Computed values

ordered Sn0.125Ge0.125Si0.75 (Amm2, orthorhombic) was studied in PBE, where its ΔH_mix relative to GeSi3 (Cmcm) and SnSi3 (Cmcm) equals -7.250 meV atom⁻¹. FeSi-type ruthenium monosilicide(001) surface (P213, cubic) (4.7 Å film) was studied in PBE, where its E_vac − EF equals 4.57 eV.